Computed values

When Sr2FeNbO6 (space group C2/m, monoclinic) (uniaxially strained by +1.2% along [010]) is calculated with PBEsol (remark: not the ground state), the near-Fermi-level density of states (DOS, window half-width ≈ 0.2 eV) is 0.163 states/eV per atom, the spin polarisation in the vicinity of the Fermi level is 10.83 %, the largest atomic spin magnetic moment is 3.831 μB, the strain energy Es is 1.065 meV per atom and the tension-positive uniaxial stress is 2.396 GPa.

When Zr2MnIr2CuAl2 (space group Fmm2) (+2.25% biaxial strain in the (100) plane) is calculated with MACE-MPA-0 (machine-learned potential), the atomic volume is 15.9 A^3/atom.

When ordered Hf0.125Ti0.875O2 (space group P1, triclinic) (uniaxially strained by +2% along [001]) is calculated with evGW0@r2SCAN, the calculated minimum vertical band gap is 4.239 eV.

We ran r2SCAN on Fe6AlGe (space group P4/mmm, tetragonal) and found that its net magnetic moment μ is 1.85 μB per atom.